Computed values

Compound, Case, Method, Remark, Result
"breaking of the Si-N bond in a cluster model of SiBN, SiF3-NHBH2, on reaction with HF in the aqueous phase", "3 additional explicit water molecules, 1 M etchant, associative mechanism", DLPNO-CCSD(T)/CBS//B3LYP-D4 plus ωB97M-V/SMD solvation, this method missed its lab check, "Gibbs energy of the reactant complex relative to the separated reactants (25 °C) 29.0 kJ/mol; Gibbs energy of the first transition state relative to the separated reactants (Si-F forms and 2 H transfers, 25 °C) 39.1 kJ/mol; Gibbs energy of the first intermediate relative to the separated reactants (adduct, 25 °C) 13.1 kJ/mol; Gibbs energy of the second transition state relative to the separated reactants (2 H transfers, 25 °C) 48.7 kJ/mol; Gibbs energy of the second intermediate relative to the separated reactants (adduct, 25 °C) 17.8 kJ/mol; Gibbs energy of the product complex relative to the separated reactants (25 °C) -30.1 kJ/mol"
the aqueous cleavage of the W-O bond of WO2(OH)-OWO2OH (a cluster model of WO3) by oxalic acid, "3 further explicit waters, etchant at 1 mol/L, a path on which the metal first binds the new group", PBE0-D3(BJ)/SMD//B3LYP-D4, "this method missed its lab check; includes the metal's uptake of water; the metal may hold too few waters; forms with a further bridge, which can be much lower, were left out", "Gibbs energy of the reactant complex relative to the separated reactants (25 °C) -19.3 kJ/mol; Gibbs energy of the first transition state relative to the separated reactants (W-O forms, 25 °C) -5.9 kJ/mol; Gibbs energy of the first intermediate relative to the separated reactants (with the bond whole and a new group other than water on the metal, 25 °C) -32.3 kJ/mol; Gibbs energy of the second intermediate relative to the separated reactants (with the bond whole and a new group other than water on the metal, 25 °C) -48.9 kJ/mol; Gibbs energy of the third transition state relative to the separated reactants (W-O breaks, 25 °C) -8.2 kJ/mol; Gibbs energy of the product complex relative to the separated reactants (25 °C) -23.4 kJ/mol"
aqueous oxidation of the Si-Si bond of SiH3-SiH3 (a cluster model of silicon) by H2O2 with HCl, "multi-step oxidation pathway, 3 extra explicit waters, 1 mol L⁻¹ pre-associated etchant", LC-ωPBE-D3(BJ)/SMD//B3LYP-D4, this method missed its lab check, "Gibbs energy of the reactant complex relative to the separated reactants (25 °C) 32.7 kJ/mol; Gibbs energy of the intermediate relative to the separated reactants (adduct, 25 °C) 138.5 kJ/mol; Gibbs energy of the product complex relative to the separated reactants (25 °C) -469.4 kJ/mol"
the aqueous cleavage of the Ti-O bond of Ti(OH)3-OTi(OH)3 (a cluster model of TiO2) by H3PO4, "no further explicit waters, etchant at 1 mol/L, a path on which the metal first binds the new group", r²SCAN-D4/SMD//B3LYP-D4, "this method missed its lab check; includes the metal's uptake of water; the metal may hold too few waters; forms with a further bridge, which can be much lower, were left out", "Gibbs energy of the reactant complex relative to the separated reactants (25 °C) -22.0 kJ/mol; Gibbs energy of the first transition state relative to the separated reactants (Ti-O forms, 25 °C) -14.9 kJ/mol; Gibbs energy of the first intermediate relative to the separated reactants (with the bond whole and a new group other than water on the metal, 25 °C) -40.1 kJ/mol; Gibbs energy of the second transition state relative to the separated reactants (Ti-O forms, 25 °C) -28.8 kJ/mol; Gibbs energy of the second intermediate relative to the separated reactants (with the bond whole and a new group other than water on the metal, 25 °C) -46.1 kJ/mol; Gibbs energy of the third transition state relative to the separated reactants (Ti-O breaks, 25 °C) 11.6 kJ/mol"
reaction of aqueous HF2⁻ and NH4⁺ with SiH2(SiH3)-H that breaks its Si-H bond (a cluster representing silicon), "3 extra explicit H2O, [preassociated etchant] = 1 M, associative mechanism", LC-ωPBE-D3(BJ)/SMD//B3LYP-D4, this method missed its lab check, "Gibbs energy of the reactant complex relative to the separated reactants (25 °C) 32.2 kJ/mol; Gibbs energy of the first transition state relative to the separated reactants (Si-F forms and H transfer, 25 °C) 75.0 kJ/mol; Gibbs energy of the intermediate relative to the separated reactants (adduct, 25 °C) 71.9 kJ/mol; Gibbs energy of the second transition state relative to the separated reactants (Si-H breaks and H transfer, 25 °C) 79.1 kJ/mol; Gibbs energy of the product complex relative to the separated reactants (25 °C) -45.4 kJ/mol"
cleavage of the Si–Si bond in the Si cluster model SiF3-SiH2OH by aqueous F⁻, "3 additional explicit water molecules, 1 M etchant, associative mechanism", ωB97M-V/C-PCM//B3LYP-D4, this method missed its lab check, "Gibbs energy of the reactant complex relative to the separated reactants (25 °C) 1.7 kJ/mol; Gibbs energy of the first transition state relative to the separated reactants (Si-F forms, 25 °C) 10.4 kJ/mol; Gibbs energy of the first intermediate relative to the separated reactants (adduct, 25 °C) -36.7 kJ/mol; Gibbs energy of the second transition state relative to the separated reactants (Si-O forms, Si-Si breaks and H transfer, 25 °C) 40.7 kJ/mol; Gibbs energy of the second intermediate relative to the separated reactants (with the bond broken and a new group on the center, 25 °C) 11.6 kJ/mol; Gibbs energy of the third transition state relative to the separated reactants (4 H transfers, 25 °C) 22.8 kJ/mol"
H3O⁺-assisted hydrolysis of AlCl2(H2O)–OAl(OH)2(H2O) (a cluster mimicking Al2O3) at the Al–O bond in water, "3 extra explicit H2O, [etchant] = 1 M, hydrolysis pathway", ωB97M-V/SMD//B3LYP-D4, "this method missed its lab check; includes the metal's uptake of water; the metal may hold too few waters; forms with a further bridge, which can be much lower, were left out", "Gibbs energy of the reactant complex relative to the separated reactants (25 °C) -46.2 kJ/mol; Gibbs energy of the transition state relative to the separated reactants (Al-O breaks, 25 °C) -14.4 kJ/mol; Gibbs energy of the product complex relative to the separated reactants (25 °C) -27.6 kJ/mol"
"breaking of the Al-O bond in a cluster model of Al2O3, AlF2(H2O)-OAl(OH)2(H2O), by HF with H3O⁺ participation in the aqueous phase", "with 3 extra waters treated explicitly, 1 mol L⁻¹ preassembled etchant, metal first coordinates the incoming group", r²SCAN-D4/SMD//B3LYP-D4, "this method missed its lab check; includes the metal's uptake of water; the metal may hold too few waters; forms with a further bridge, which can be much lower, were left out", "Gibbs energy of the reactant complex relative to the separated reactants (25 °C) -74.2 kJ/mol; Gibbs energy of the first transition state relative to the separated reactants (Al-F forms, 25 °C) -59.5 kJ/mol; Gibbs energy of the intermediate relative to the separated reactants (with the bond whole and a new group other than water on the metal, 25 °C) -103.4 kJ/mol; Gibbs energy of the second transition state relative to the separated reactants (Al-O breaks, 25 °C) -61.4 kJ/mol; Gibbs energy of the product complex relative to the separated reactants (25 °C) -71.8 kJ/mol"
Si–Si scission by aqueous HF/H3O⁺ in SiF3-SiH3 (Si cluster model), "3 extra explicit H2O, [preassociated etchant] = 1 M, associative mechanism", ωB97M-V/SMD//B3LYP-D4, this method missed its lab check, "Gibbs energy of the reactant complex relative to the separated reactants (25 °C) 28.5 kJ/mol; Gibbs energy of the first transition state relative to the separated reactants (Si-F forms and H transfer, 25 °C) 36.7 kJ/mol; Gibbs energy of the intermediate relative to the separated reactants (adduct, 25 °C) 34.8 kJ/mol; Gibbs energy of the second transition state relative to the separated reactants (Si-Si breaks and H transfer, 25 °C) 135.5 kJ/mol; Gibbs energy of the product complex relative to the separated reactants (25 °C) -86.3 kJ/mol"
"SiF3-Ge(SiH3)3 + HO2⁻ reaction in aqueous solution (Si–Ge bond oxidation, SiGe cluster model)", "stepwise oxidative pathway, 1 M etchant, 3 added explicit waters", PBE0-D3(BJ)/SMD//B3LYP-D4, this method missed its lab check, "Gibbs energy of the reactant complex relative to the separated reactants (25 °C) 23.8 kJ/mol; Gibbs energy of the intermediate relative to the separated reactants (adduct, 25 °C) -54.9 kJ/mol; Gibbs energy of the second transition state relative to the separated reactants (Ge-O forms, Si-Ge breaks, O-O breaks and H transfer, 25 °C) -32.4 kJ/mol; Gibbs energy of the product complex relative to the separated reactants (25 °C) -482.3 kJ/mol"
"the aqueous cleavage of the Si-C bond of SiF3-CH2NH2 (a cluster model of a low-k film, as made or after a plasma) by OH⁻", "3 further explicit waters, etchant at 1 mol/L, associative path", ωB97M-V/C-PCM//B3LYP-D4, this method missed its lab check, "Gibbs energy of the reactant complex relative to the separated reactants (25 °C) 37.1 kJ/mol; Gibbs energy of the first transition state relative to the separated reactants (Si-O forms and H transfer, 25 °C) 44.0 kJ/mol; Gibbs energy of the first intermediate relative to the separated reactants (adduct, 25 °C) -72.2 kJ/mol; Gibbs energy of the second transition state relative to the separated reactants (Si-O forms and H transfer, 25 °C) -21.1 kJ/mol; Gibbs energy of the second intermediate relative to the separated reactants (adduct, 25 °C) -58.5 kJ/mol; Gibbs energy of the third transition state relative to the separated reactants (Si-C breaks and H transfer, 25 °C) 42.3 kJ/mol"
water attack on cluster-modeled SiO2 (SiF3-OSiH3) with Si-O bond rupture in aqueous solution, "pure water, 6 explicit water molecules added, via the associative pathway", ωB97M-V/SMD//B3LYP-D4, this method missed its lab check, "Gibbs energy of the reactant complex relative to the separated reactants (25 °C) 22.7 kJ/mol; Gibbs energy of the first intermediate relative to the separated reactants (adduct, 25 °C) 3.1 kJ/mol; Gibbs energy of the second transition state relative to the separated reactants (H transfer, 25 °C) 3.5 kJ/mol; Gibbs energy of the second intermediate relative to the separated reactants (adduct, 25 °C) -0.7 kJ/mol; Gibbs energy of the product complex relative to the separated reactants (25 °C) 9.7 kJ/mol"
the aqueous cleavage of the Si-N bond of Si(NHSiH3)(NH2)2-NH2 (a cluster model of silicon nitride) by HO2⁻ (keeping its O-O bond), "3 further explicit waters, etchant at 1 mol/L, associative path", ωB97M-V/C-PCM//B3LYP-D4, this method missed its lab check, "Gibbs energy of the reactant complex relative to the separated reactants (25 °C) 27.8 kJ/mol; Gibbs energy of the first transition state relative to the separated reactants (Si-O forms, 25 °C) 42.0 kJ/mol; Gibbs energy of the first intermediate relative to the separated reactants (adduct, 25 °C) 37.1 kJ/mol; Gibbs energy of the second transition state relative to the separated reactants (H transfer, 25 °C) 44.7 kJ/mol; Gibbs energy of the second intermediate relative to the separated reactants (adduct, 25 °C) 21.4 kJ/mol; Gibbs energy of the third transition state relative to the separated reactants (Si-N breaks, 25 °C) 18.9 kJ/mol"
"aqueous cleavage of the Si-Si bond of Si(OH)-Si at a corner of a ten-atom cage cut from silicon and capped with H, as on a (111) face (a cluster model of silicon) by F⁻ with NH4⁺", "3 extra explicit H2O, [preassociated etchant] = 1 M, associative mechanism", ωB97M-V/C-PCM//B3LYP-D4, this method missed its lab check, "Gibbs energy of the reactant complex relative to the separated reactants (25 °C) 19.1 kJ/mol; Gibbs energy of the first transition state relative to the separated reactants (Si-F forms, 25 °C) 49.8 kJ/mol; Gibbs energy of the first intermediate relative to the separated reactants (adduct, 25 °C) 31.4 kJ/mol; Gibbs energy of the second intermediate relative to the separated reactants (with the bond broken and a new group on the center, 25 °C) 44.0 kJ/mol; Gibbs energy of the third transition state relative to the separated reactants (H transfer, 25 °C) 67.0 kJ/mol; Gibbs energy of the product complex relative to the separated reactants (25 °C) -45.0 kJ/mol"
the aqueous cleavage of the Ga-O bond of GaF2(H2O)-OGa(OH)2(H2O) (a cluster model of Ga2O3) by H2O2 (keeping its O-O bond), "3 further explicit waters, etchant at 1 mol/L, a path on which the metal first binds the new group", LC-ωPBE-D3(BJ)/SMD//B3LYP-D4, "this method missed its lab check; includes the metal's uptake of water; the metal may hold too few waters; forms with a further bridge, which can be much lower, were left out", "Gibbs energy of the reactant complex relative to the separated reactants (25 °C) -20.1 kJ/mol; Gibbs energy of the first transition state relative to the separated reactants (Ga-O forms and H transfer, 25 °C) 17.3 kJ/mol; Gibbs energy of the intermediate relative to the separated reactants (with the bond whole and a new group other than water on the metal, 25 °C) -6.4 kJ/mol; Gibbs energy of the second transition state relative to the separated reactants (Ga-O breaks, 25 °C) 27.2 kJ/mol; Gibbs energy of the product complex relative to the separated reactants (25 °C) 6.6 kJ/mol"
water attack on cluster-modeled Sc2O3 (Sc(OH)F(H2O)-OSc(OH)2(H2O)) with Sc-O bond rupture in aqueous solution, "+3 explicit H2O, pure H2O, hydrolysis", r²SCAN-D4/SMD//B3LYP-D4, "this method missed its lab check; includes the metal's uptake of water; the metal may hold too few waters; forms with a further bridge, which can be much lower, were left out", "Gibbs energy of the reactant complex relative to the separated reactants (25 °C) -79.1 kJ/mol; Gibbs energy of the transition state relative to the separated reactants (Sc-O breaks, 25 °C) -45.1 kJ/mol; Gibbs energy of the product complex relative to the separated reactants (25 °C) -55.9 kJ/mol"
aqueous cleavage of the Ge-O bond of Ge(GeH3)3-OGeH3 (a cluster model of germanium's native oxide) by HF with H3O⁺, "3 extra explicit H2O, [preassociated etchant] = 1 M, associative mechanism", LC-ωPBE-D3(BJ)/SMD//B3LYP-D4, this method missed its lab check; a structure keeps a stray imaginary mode, Gibbs energy of the reactant complex relative to the separated reactants (25 °C) -0.4 kJ/mol
the aqueous cleavage of the Sc-N bond of Sc(OH)2(H2O)-NHSc(OH)2(H2O) (a cluster model of ScN) by H2O2 (keeping its O-O bond), "3 further explicit waters, etchant at 1 mol/L, a path on which the metal first binds the new group", PBE0-D3(BJ)/SMD//B3LYP-D4, "this method missed its lab check; includes the metal's uptake of water; the metal may hold too few waters; forms with a further bridge, which can be much lower, were left out", "Gibbs energy of the reactant complex relative to the separated reactants (25 °C) -56.3 kJ/mol; Gibbs energy of the first transition state relative to the separated reactants (Sc-O forms and H transfer, 25 °C) -23.5 kJ/mol; Gibbs energy of the intermediate relative to the separated reactants (with the bond whole and a new group other than water on the metal, 25 °C) -73.3 kJ/mol; Gibbs energy of the second transition state relative to the separated reactants (Sc-N breaks and H transfer, 25 °C) -25.4 kJ/mol; Gibbs energy of the product complex relative to the separated reactants (25 °C) -125.1 kJ/mol"
the aqueous cleavage of the Si-N bond of SiF2-NH in the ring SiF2NH(SiH2NH) (a cluster model of silicon nitride) by OH⁻, "3 further explicit waters, etchant at 1 mol/L, associative path", DLPNO-CCSD(T)/CBS//B3LYP-D4 plus ωB97M-V/SMD solvation, this method missed its lab check, "Gibbs energy of the reactant complex relative to the separated reactants (25 °C) 38.3 kJ/mol; Gibbs energy of the first transition state relative to the separated reactants (Si-O forms and H transfer, 25 °C) 39.3 kJ/mol; Gibbs energy of the intermediate relative to the separated reactants (adduct, 25 °C) -52.6 kJ/mol; Gibbs energy of the second transition state relative to the separated reactants (Si-N breaks and 2 H transfers, 25 °C) -43.9 kJ/mol; Gibbs energy of the product complex relative to the separated reactants (25 °C) -154.1 kJ/mol"
"aqueous Ge(OH)3-OGe(OH)3 + HF2⁻ reaction (Ge–O cleavage, GeO2 cluster model)", "6 additional explicit water molecules, 1 M etchant, associative mechanism", ωB97M-V/SMD//B3LYP-D4, this method missed its lab check, "Gibbs energy of the reactant complex relative to the separated reactants (25 °C) 14.6 kJ/mol; Gibbs energy of the first transition state relative to the separated reactants (Ge-F forms, 25 °C) 21.9 kJ/mol; Gibbs energy of the first intermediate relative to the separated reactants (adduct, 25 °C) 2.9 kJ/mol; Gibbs energy of the second transition state relative to the separated reactants (H transfer, 25 °C) 16.8 kJ/mol; Gibbs energy of the second intermediate relative to the separated reactants (adduct, 25 °C) 14.8 kJ/mol; Gibbs energy of the product complex relative to the separated reactants (25 °C) -22.3 kJ/mol"
Ge–Cl bond-breaking reaction of Ge(OH)3-Cl with HCl in water, "3 extra explicit H2O, [preassociated etchant] = 1 M, associative mechanism", PBE0-D3(BJ)/SMD//B3LYP-D4, this method missed its lab check, "Gibbs energy of the reactant complex relative to the separated reactants (25 °C) 10.4 kJ/mol; Gibbs energy of the intermediate relative to the separated reactants (adduct, 25 °C) 23.7 kJ/mol; Gibbs energy of the product complex relative to the separated reactants (25 °C) 10.0 kJ/mol"
aqueous HF attack breaking the Si-O bond of Si(C6H5)(OH)2-OSiH3 (cluster model of a low-k dielectric film or a silane monolayer), "3 additional explicit water molecules, 1 M etchant, associative mechanism", PBE0-D3(BJ)/SMD//B3LYP-D4, this method missed its lab check, "Gibbs energy of the reactant complex relative to the separated reactants (25 °C) 5.9 kJ/mol; Gibbs energy of the first transition state relative to the separated reactants (Si-F forms, 25 °C) 54.5 kJ/mol; Gibbs energy of the first intermediate relative to the separated reactants (adduct, 25 °C) 46.4 kJ/mol; Gibbs energy of the second intermediate relative to the separated reactants (adduct, 25 °C) 42.0 kJ/mol; Gibbs energy of the third transition state relative to the separated reactants (Si-O breaks, 25 °C) 46.3 kJ/mol; Gibbs energy of the product complex relative to the separated reactants (25 °C) 6.1 kJ/mol"
the aqueous cleavage of the Si-O bond of Si(OH)3-OAs(OH)2 (a cluster model of arsenic-doped oxide) by HF with H3PO4, "3 further explicit waters, etchant at 1 mol/L, its parts already together, associative path", ωB97M-V/C-PCM//B3LYP-D4, this method missed its lab check, "Gibbs energy of the reactant complex relative to the separated reactants (25 °C) 22.3 kJ/mol; Gibbs energy of the first transition state relative to the separated reactants (Si-F forms and H transfer, 25 °C) 53.9 kJ/mol; Gibbs energy of the first intermediate relative to the separated reactants (adduct, 25 °C) 23.7 kJ/mol; Gibbs energy of the second transition state relative to the separated reactants (H transfer, 25 °C) 32.1 kJ/mol; Gibbs energy of the second intermediate relative to the separated reactants (adduct, 25 °C) 28.9 kJ/mol; Gibbs energy of the third transition state relative to the separated reactants (Si-O breaks, 25 °C) 45.7 kJ/mol"
aqueous hydrolysis of the germanium model compound GeH2(GeH3)-GeH3 at the Ge-Ge bond, "1 extra explicit H2O, pure water, direct path, no adduct", ωB97M-V/SMD//B3LYP-D4, this method missed its lab check, "Gibbs energy of the reactant complex relative to the separated reactants (25 °C) 19.4 kJ/mol; Gibbs energy of the transition state relative to the separated reactants (Ge-O forms, Ge-Ge breaks and H transfer, 25 °C) 191.4 kJ/mol; Gibbs energy of the product complex relative to the separated reactants (25 °C) 36.5 kJ/mol"
"the aqueous oxidation of the Si-Ge bond of Si(OH)2-Ge on an edge of a ten-atom cage cut from silicon and capped with H, as on a (100) face, with Si elsewhere (a cluster model of SiGe) by peracetic acid", "3 further explicit waters, etchant at 1 mol/L, multistep oxidation", ωB97M-V/SMD//B3LYP-D4, this method missed its lab check, "Gibbs energy of the reactant complex relative to the separated reactants (25 °C) 8.6 kJ/mol; Gibbs energy of the first transition state relative to the separated reactants (Si-O forms and H transfer, 25 °C) 67.2 kJ/mol; Gibbs energy of the intermediate relative to the separated reactants (adduct, 25 °C) 64.5 kJ/mol; Gibbs energy of the second transition state relative to the separated reactants (Ge-O forms, Si-Ge breaks and O-O breaks, 25 °C) 70.7 kJ/mol; Gibbs energy of the product complex relative to the separated reactants (25 °C) -439.6 kJ/mol"
"breaking of the Si-O bond in a cluster model of SiO2, Si(OH)2F-OSi(OH)3, on reaction with H3PO4 in the aqueous phase", "6 additional explicit water molecules, 1 M etchant, associative mechanism", r²SCAN-D4/SMD//B3LYP-D4, this method missed its lab check, "Gibbs energy of the reactant complex relative to the separated reactants (25 °C) -7.4 kJ/mol; Gibbs energy of the first transition state relative to the separated reactants (Si-O forms, 25 °C) 26.4 kJ/mol; Gibbs energy of the first intermediate relative to the separated reactants (adduct, 25 °C) 15.1 kJ/mol; Gibbs energy of the second transition state relative to the separated reactants (H transfer, 25 °C) 42.9 kJ/mol; Gibbs energy of the second intermediate relative to the separated reactants (adduct, 25 °C) 45.0 kJ/mol; Gibbs energy of the third transition state relative to the separated reactants (Si-O breaks, 25 °C) 48.0 kJ/mol"
aqueous-phase reaction of Si(OH)3-OH with water that breaks the Si–O bond, "pure water, 2 explicit water molecules added, via the associative pathway", ωB97M-V/SMD//B3LYP-D4, this method missed its lab check, "Gibbs energy of the reactant complex relative to the separated reactants (25 °C) 14.3 kJ/mol; Gibbs energy of the intermediate relative to the separated reactants (adduct, 25 °C) 97.9 kJ/mol; Gibbs energy of the product complex relative to the separated reactants (25 °C) 11.8 kJ/mol"
Si–N bond-breaking step in the wet etching of SiCN (modeled by the Si(CH2SiH3)(OH)2-NHSiH3 cluster) by aqueous HF with HCl, "3 extra explicit H2O, [preassociated etchant] = 1 M, associative mechanism", ωB97M-V/SMD//B3LYP-D4, this method missed its lab check, "Gibbs energy of the reactant complex relative to the separated reactants (25 °C) -0.6 kJ/mol; Gibbs energy of the first transition state relative to the separated reactants (Si-F forms, 25 °C) 22.0 kJ/mol; Gibbs energy of the intermediate relative to the separated reactants (adduct, 25 °C) -14.5 kJ/mol; Gibbs energy of the second transition state relative to the separated reactants (Si-N breaks, 25 °C) -12.3 kJ/mol; Gibbs energy of the product complex relative to the separated reactants (25 °C) -78.2 kJ/mol"
the aqueous cleavage of the Ge-Ge bond of Ge(SiH3)2(OH)-GeH3 (a cluster model of SiGe) by HF2⁻, "3 further explicit waters, etchant at 1 mol/L, direct path with no adduct", ωB97M-V/C-PCM//B3LYP-D4, this method missed its lab check, "Gibbs energy of the reactant complex relative to the separated reactants (25 °C) 25.8 kJ/mol; Gibbs energy of the intermediate relative to the separated reactants (with the bond broken and a new group on the center, 25 °C) 115.2 kJ/mol; Gibbs energy of the second transition state relative to the separated reactants (H transfer, 25 °C) 129.1 kJ/mol; Gibbs energy of the product complex relative to the separated reactants (25 °C) 16.9 kJ/mol"
aqueous H2O2 oxidation of the Si-C bond in a Si(OSiH3)(OH)2-CH3 cluster representing low-k SiCOH, "stepwise oxidative pathway, 1 M etchant, 3 added explicit waters", PBE0-D3(BJ)/SMD//B3LYP-D4, this method missed its lab check, "Gibbs energy of the reactant complex relative to the separated reactants (25 °C) 14.3 kJ/mol; Gibbs energy of the intermediate relative to the separated reactants (adduct, 25 °C) 94.5 kJ/mol; Gibbs energy of the second transition state relative to the separated reactants (C-O forms, Si-C breaks and O-O breaks, 25 °C) 155.0 kJ/mol; Gibbs energy of the product complex relative to the separated reactants (25 °C) -318.0 kJ/mol"
"aqueous cleavage of the Sn-O bond of Sn(OH)3-OIn(OH)2(H2O) (a cluster model of an oxide of In, Ga, Zn or Sn, such as IGZO or ITO) by F⁻", "3 extra explicit H2O, [etchant] = 1 M, incoming ligand coordinates to the metal first", ωB97M-V/C-PCM//B3LYP-D4, "this method missed its lab check; includes the metal's uptake of water; the metal may hold too few waters; forms with a further bridge, which can be much lower, were left out", "Gibbs energy of the reactant complex relative to the separated reactants (25 °C) -104.9 kJ/mol; Gibbs energy of the first transition state relative to the separated reactants (Sn-F forms, 25 °C) -69.4 kJ/mol; Gibbs energy of the intermediate relative to the separated reactants (with the bond whole and a new group other than water on the metal, 25 °C) -130.2 kJ/mol; Gibbs energy of the product complex relative to the separated reactants (25 °C) -92.7 kJ/mol"
the aqueous cleavage of the Ge-Si bond of GeH2F-SiH3 (a cluster model of SiGe) by water, "3 further explicit waters, in pure water, direct path with no adduct", LC-ωPBE-D3(BJ)/SMD//B3LYP-D4, this method missed its lab check, "Gibbs energy of the reactant complex relative to the separated reactants (25 °C) 19.0 kJ/mol; Gibbs energy of the transition state relative to the separated reactants (Ge-O forms, Ge-Si breaks and 3 H transfers, 25 °C) 171.5 kJ/mol; Gibbs energy of the product complex relative to the separated reactants (25 °C) -0.1 kJ/mol"